Simulation summary

Task: estimate the PET-OMat-S (machine-learned potential) result for MgMnRu4Ga2 in P4/mmm, No. 123 (P4/mmm order with 67% unlike pairs).
Answer: energy measured from that of the P4/mmm ordering with an unlike-pair fraction of 100% 11.51 meV/atom